Calculated properties

Si on C's site near the interface of nitrided SiO2 on the polar faces of 4H-SiC, 3.1 Å into the 4H-SiC from interface 2, the C face, (000-1), of 4H-SiC against nitrided SiO2, at a site bonded to 4 Si, Fermi level at the VBM of 4H-SiC, against Si and graphite; HISS (remark: one site in one model; includes a wider rearrangement of the stack; not converged with the cell's size; not checked against measurements); formation energy (charge +4): 1.43 eV; formation energy (charge +3): 1.89 eV
CH(ads) on NbSi2(10-12) with Si termination and a precoverage of 3.9 Si/nm², periodic surface cell of 1.53 square nanometres; optB88-vdW//rev-vdW-DF2 (remark: the same calculation in rev-vdW-DF2 missed its lab check on clean surfaces; the surface itself rearranges; an adsorbed state may be short-lived; the search may have missed a lower arrangement of the layer); formation energy (against CH4(g) and H2(g)): 0.85 eV; change in adsorption energy from the clean surface (positive if weaker): 0.14 eV
near-interface V_Ga, fully strained (pseudomorphic) Al0.25Ga0.75N on GaN(0001), d = 6.2 Å into GaN from interface 1, the (0001) (Ga-polar) face of GaN against Al0.25Ga0.75N, 4-fold N coordination, Fermi level at the GaN valence-band maximum, vs. α-Ga; HISS (remark: one site in one model; a hybrid's energy for a metal is a doubtful reference; not checked against measurements); formation energy (charge 0): 8.05 eV; formation energy (charge -1): 9.79 eV; formation energy (charge -2): 12.06 eV; formation energy (charge -3): 14.76 eV
N2 as a molecular interstitial in an amorphous oxide with cation composition In:Ga = 1:1, at a void-edge site hosting molecular N2 at q = 0, neither N coordinated to a metal, EF = EC, N2 gas reference; HISS (remark: a learned potential made the glass; not checked against measurements; without dispersion; one site in one model; includes a lasting rearrangement of the glass); formation energy (charge 0): 1.10 eV
OH adsorbed on Rh(111) precovered with 1.9 (EtCp) per nm², 1.57 nm² cell; optB88-vdW//rev-vdW-DF2 (remark: the same calculation in rev-vdW-DF2 missed its lab check on clean surfaces); formation energy (against H2O(g) and H2(g)): -0.09 eV
AlH(CH3) adsorbate on the CoAl(110) slab with mixed Al–Co termination and a pre-existing adlayer of 3.3 CH2CHCH2 units per nm², periodic surface cell of 0.91 square nanometres; rev-vdW-DF2 (remark: this method missed its lab check on clean surfaces); formation energy (against Al(s) and CH4(g)): -1.49 eV; change in adsorption energy from the clean surface (positive if weaker): 0.06 eV
interface-adjacent H interstitial in the HfO2/GaN(0001) heterostructure, 2.5 Å into the GaN from interface 1, the Ga face, (0001), of GaN against HfO2, bonded to 1 N at charge +1, bonded to 3 Ga at charge -1, Fermi level at the VBM of GaN, against H2 molecules; HSE06 (remark: one site in one model; not checked against measurements); formation energy (charge +1): -0.80 eV; formation energy (charge 0): 2.99 eV; formation energy (charge -1): 4.89 eV
atomic H adsorbed on Al/Rh-terminated RhAl(110) precovered with 5.9 Cl per nm², 1.01 nm² cell; rev-vdW-DF2 (remark: this method missed its lab check on clean surfaces); formation energy (against H2(g)): -0.30 eV; change in adsorption energy from the clean surface (positive if weaker): 0.19 eV